Calculated properties

crystal & space group & functional & remark & formation energy referenced to the R$\bar{3}$c phases of Ca$_{4}$RuO$_{6}$ and Zn$_{4}$RuO$_{6}$ [meV atom⁻¹] \\
\hline
Ca$_{3}$Zn$_{5}$Ru$_{2}$O$_{12}$ & R32, no. 155 & optB88-vdW & doubtful: it includes the strain energy of another functional's geometry & -8.557 \\